Calculated properties

When GaAg3 (P63/mmc) is calculated with SevenNet-l3i5 (machine-learned potential), the V/N is 17.7 Å³/atom.
We ran GGA-PBEsol on Bi2RuFeO6 (P4/mmm) (pressurized to 20 GPa) (remark: doubtful) and found that its V/N is 10.6 Å³/atom.